Calculated properties

| Formula | Symmetry | Case | Theory | Remark | Result |
|---|---|---|---|---|---|
| *MoO2Cl2 → *MoOCl2 + *O on Mo(110) predosed with chlorine to 8.0 atoms nm⁻² | - | 1.12 nm² cell | harmonic transition-state theory on RPBE//rev-vdW-DF2 | the layer rearranges into a higher form than its reference, and a lower one may exist; the saddle has no imaginary mode on a rigid slab; may be too fast, as any rise to the separated fragments isn't counted; the reactant is unbound in this method, so this means little | log10(kf/s⁻¹) at 200 °C 6.4; log10(kf/s⁻¹) at 300 °C 7.5; log10(kf/s⁻¹) at 400 °C 8.3 |
| adsorbed CH3C(CH2)NH2 on Si-terminated CoSi2(111) | - | - | rev-vdW-DF2 | - | change in zero-point energy upon adsorption 0.05 eV; net Bader charge of the adsorbate 0.06 e; work function change upon adsorption at one adsorbate per 1.12 nm² -1.38 eV; highest adsorbate normal-mode frequency (harmonic approximation) 3498 cm⁻¹ |
| 180° domain wall on the (10-10) plane in wurtzite MgSe | - | the zigzag inversion boundary IDB* | RPA@r2SCAN on r2SCAN+rVV10 geometries | not checked against measurements; in a short cell, with convergence untested | domain wall energy per unit area 83 mJ/m²; activation energy per unit area for moving the entire domain wall one step 187.0 mJ/m² |
| clean (0001) facet of α-phase Al2O3 | - | reaction MoF6 → MoF5* + F* (dissociative adsorption), 1.37 nm² cell | r2SCAN+rVV10 | the path was followed in a higher electronic state; the surface has already gained unpaired spins | zero-point correction to E_ads before reaction 0.00 eV |
| single adsorbed F atom on Si-terminated PtSi(011), cell axes ordered b < a < c | - | - | rev-vdW-DF2 | - | change in zero-point energy upon adsorption 0.06 eV; net Bader charge of the adsorbate -0.85 e; work function change upon adsorption at one adsorbate per 1.58 nm² 0.12 eV; highest adsorbate normal-mode frequency (harmonic approximation) 641 cm⁻¹ |
| parallel bilayer InSe with AbbA BccB stacking | - | at +1% biaxial strain, sites lettered from the bottom, anions in capitals | LDA | not checked against measurements | valence band edge Ev relative to the vacuum above the top surface -5.746 eV; E_CBM w.r.t. the vacuum above the top surface -4.847 eV |
| reaction HCl* → Cl* + H* on Al-terminated θ-CuAl2(001) precovered with 9.6 Cl per nm² | - | 1.46 nm² cell | harmonic transition-state theory on rev-vdW-DF2 | this method missed its lab check on clean surfaces' barriers; the surface itself rearranges; the layer has a lower arrangement that the search missed; may include a further rebuilding of the surface | log10(kf/s⁻¹) at 200 °C 6.1; log10(kf/s⁻¹) at 300 °C 7.1; log10(kf/s⁻¹) at 400 °C 7.8 |
| near-interface O vacancy in Al2O3/4H-SiC(0001) | - | 3.1 Å into the amorphous Al2O3 from interface 2, the C face, (000-1), of 4H-SiC against Al2O3, at a site bonded to 3 Al | HSE06 | one site in one model; this method missed its lab check | isotropic 27Al hyperfine splitting constant of the atom bearing the most spin density, in the +1 charge state 919.7 MHz |
| amorphous Ga-Zn oxide (Ga:Zn = 1:2) | - | O atom (bonded to 1 Ga and 3 Zn; 3.43 Å from the defect) at an O vacancy (charge 0; the missing O was bonded to 1 Ga and 2 Zn; nearest metals Ga at 1.5 Å, Zn at 1.6 Å, Zn at 2.0 Å, Ga at 3.1 Å and Zn at 3.6 Å) | LAK on r2SCAN geometries | such values missed their lab check; a learned potential made the glass | ¹⁷O C_Q -1.64 MHz |
| an antiparallel bilayer of MoSi2N4 in AbBcBbA BaAcAaB stacking | - | sites lettered from the bottom, anions in capitals | optB86b-vdW | not checked against measurements | valence band edge Ev relative to the vacuum above the top surface -5.489 eV; E_CBM w.r.t. the vacuum above the top surface -3.790 eV |
| α-cristobalite SiO2(101) with 4.9 single silanols per nm² | - | reaction O-Hf(NEtMe)3* + MeNH2 → O-Hf(NHMe)(NEtMe)2* + HNEtMe (co-reactant's ligand exchange; following O-H* + Hf(NEtMe)4 → O-Hf(NEtMe)3* + HNEtMe; the grafted Hf is bonded to one O and one OH of the surface), 1.63 nm² cell | r2SCAN+rVV10 | - | ΔZPE‡ (transition state minus adsorbed state) -0.16 eV; difference in zero-point energy between the transition state and the separated reactants -0.11 eV; zero-point correction to E_ads before reaction 0.04 eV |
| 4H-silicon carbide | - | defect pair of a tin-for-silicon substitution and a vacancy on the silicon sublattice, in the lowest form on its migration path | PBEsol | a rival form or path lies close; not checked against measurements | trace of the relaxation volume tensor for q = -2, EF at the VBM 12.3 Å^3; charge-state -2 relaxation volume, Fermi level pinned to the conduction band edge 11.9 Å^3 |
| non-crystalline InGaZnO4 formed by cooling at 3 kelvin per picosecond | - | O atom (bonded to 1 In, 1 Ga and 1 Zn; 3.48 Å from the defect) at interstitial H (charge +1; as a hydroxyl; nearest metals Zn at 2.4 Å, In at 2.7 Å, Zn at 2.9 Å, Ga at 3.0 Å and Zn at 3.0 Å) | HSE06 on r2SCAN geometries | such values missed their lab check; a learned potential made the glass; includes a lasting rearrangement of the glass | ¹⁷O C_Q 5.33 MHz |
| atomic Ru adsorbed on Ru(0001) precovered with 5.9 CO per nm² | - | 1.02 nm² cell | rev-vdW-DF2 | - | shortest Ru(adsorbate)–Ru(surface) bond length 2.33 Å |
| titanium | P6_3/mmc, hexagonal | in tension along [10-10], other stresses relaxed | r2SCAN | in r2SCAN the structure is unstable, or nearly so, even before it's strained; run without spin, though a magnetic state lies lower at the highest stress; sensitive to the electronic smearing | true stress at 15% tensile strain 11.4 GPa; true stress at 17.5% tensile strain 12.0 GPa; true stress at 20% tensile strain 12.4 GPa; true stress at 22.5% tensile strain 12.1 GPa; true stress at 25% tensile strain 11.5 GPa |
| an isolated pair of neutral Ni and Tl atoms | - | lowest electronic state found, relative to the separate atoms | scalar-relativistic LDA | not checked against measurements; lacks spin-orbit coupling, which matters here | potential energy of interaction with the atoms 1 Å apart 182.3 eV; potential energy of interaction with the atoms 1.1 Å apart 115.8 eV; potential energy of interaction with the atoms 1.2 Å apart 73.06 eV; potential energy of interaction with the atoms 1.3 Å apart 45.69 eV; potential energy of interaction with the atoms 1.4 Å apart 28.03 eV; potential energy of interaction with the atoms 1.5 Å apart 16.47 eV |
| amorphous In-Ga-Zn oxide (In:Ga:Zn = 1:1:4) | - | O atom (bonded to 1 Ga and 2 Zn at 1.79 to 1.95 Å), defect-free, quenched sample 4 | LAK on r2SCAN geometries | such values missed their lab check; a learned potential made the glass; the sign means little, as η is near 1 | ¹⁷O C_Q 3.51 MHz |
| gas-phase dissociative ionization e⁻ + SiH2(nBu) → SiH2 + nBu⁺ (rearranged) + 2 e⁻ | - | - | CCSD(T)//ωB97X-D3(BJ) | not checked against measurements | thermochemical threshold Eth(0 K) 9.73 eV |
| substrate-free HfO2 film 8 cation layers thick, cut parallel to the (112) plane of the tetragonal P42/nmc crystal | - | indexed on a 3.6 × 3.6 × 5.2 Å cell, with 1 HCl taken up on each face per 36 Å² cell | r2SCAN+rVV10 | not checked against measurements; it may have no barrier to the lower form; only metastable | expansion (+) or contraction (−) of the 1–2 cation layer spacing relative to bulk (numbering starts at the outermost layer, both faces averaged) -7.5 %; expansion (+) or contraction (−) of the 2–3 cation layer spacing relative to bulk (numbering starts at the outermost layer, both faces averaged) 3.0 %; expansion (+) or contraction (−) of the 3–4 cation layer spacing relative to bulk (numbering starts at the outermost layer, both faces averaged) 0.6 %; expansion (+) or contraction (−) of the 4–5 cation layer spacing relative to bulk (numbering starts at the outermost layer, both faces averaged) -0.7 % |
| Si(100)-(2×1), with one H on each dimer atom | - | reaction HfI4 → HfI3* + I* (opening one of the surface's Si-Si bonds), 1.18 nm² cell | r2SCAN+rVV10 | this method missed its lab check on barriers; a lower path may exist | activation energy from the adsorbed state 2.36 eV; apparent activation energy relative to the separated reactants 1.91 eV |
| amorphous Ga2O3 | - | Ga atom (bonded to 4 O and 1 H; to 5 O without the defect; 1.93 Å from the defect) at an O vacancy holding one H (charge -1; as H on metal; the missing O was bonded to 3 Ga; nearest metals Ga at 1.3 Å, Ga at 1.6 Å, Ga at 2.6 Å, Ga at 3.5 Å and Ga at 3.5 Å) | r2SCAN | such values missed their lab check; a learned potential made the glass; metals trap two of the electrons, and in HSE06 such forms are almost never as stable as charge +1 | ⁷¹Ga quadrupolar coupling constant C_Q -20.3 MHz; EFG tensor asymmetry 0.37 |
| crystalline InP (F-43m) containing 6.25 C_P impurities per hundred P sites (1.2×10²¹ cm⁻³) | - | periodic array of neutral dopants, at the undoped r2SCAN+rVV10 lattice, no spin-orbit coupling | TASK on r2SCAN geometries | the same calculation in HSE06 missed its lab check | calculated band gap change of the undoped host at the same hole concentration in a jellium background 0.030 eV; increase in the optical gap ΔEg,opt (undoped host, equal hole density in jellium) 0.529 eV; optical effective mass for the same hole doping modelled by a uniform neutralising background instead of dopants 0.526 mₑ; bare plasma energy of the undoped host with the same number of holes in jellium 1.79 eV |
| fifth intermediate in the aqueous cleavage of the Si-N bond of Si(NH2)2(OH)-NHSiH3 (a cluster model of silicon nitride) by two HF | - | 3 further explicit waters, etchant at 1 mol/L, its parts already together, associative path; at this point: adduct | B3LYP-D4/C-PCM | - | Si-N bond distance (bond to the leaving group) 1.997 Å |
| the gas-phase dissociative ionization e⁻ + AlHFCl → AlHCl + F⁺ + 2 e⁻ | - | - | ωB97M-V//ωB97X-D3(BJ) | not checked against measurements | thermochemical threshold Eth(0 K) 24.18 eV |